MnV4PtC2 (Immm) by r²SCAN => average distance between Mn and its 2 nearest neighbours 2.101 Å